Computed values

compound & space group & method & computed band gap [eV] \\
\hline
Ba3Ti3O6(BO3)2 & P-62m & HSE06 & 3.76 \\